DFT results

TASK run on CsRbAgCuTe2 (space group P-6m2), 2 + 2 superlattice finished: calculated band gap Eg = 1.37 eV
DFT (LDA) run on ordered K0.5Na0.5NbO3 (space group P4/mmm, no. 123), 1/1 superlattice finished: calculated band gap Eg = 1.55 eV